Computed values

Bi₂NiMn₆ [P6̄2m] (under biaxial strain of -3% in the (101̄0) plane, other dimensions fixed) was studied in optB88-vdW, where its net spin moment equals 0.0 μB/atom.